Simulation summary

Compound; Space group; Method; ΔE relative to the I212121 configuration [meV atom⁻¹]
monoclinic Cd₂SSe; No. 5; Stillinger-Weber (force field); 0.535